formula & space group & functional & result \\
\hline
N2Sc4SeSn & #187 & MACE-MPA-0 (machine-learned potential) & Voigt–Reuss–Hill shear modulus 75.60 GPa; modulus of elasticity (Hill average) 185.0 GPa; C11 216.2 GPa; C12 73.50 GPa; C13 55.96 GPa; C33 203.5 GPa \\
MgRhRuZr & #216 & r2SCAN & resistivity ρ at 300 K 10.0 μΩ cm \\
Cu2HgGeTe3Se & Cm & LDA & mean density of states in a window of roughly ±0.4 eV centred on EF 0.161 states/eV per atom \\
AlMo2N4W & #156 & PET-OMAD-S (machine-learned potential) & C44 42.81 GPa; polycrystalline Poisson's ratio ν (Hill average) 0.399; speed of sound (longitudinal, polycrystalline) 6.157 km s⁻¹; polycrystalline transverse sound velocity 2.524 km s⁻¹; Debye temperature (elastic) 378.9 K \\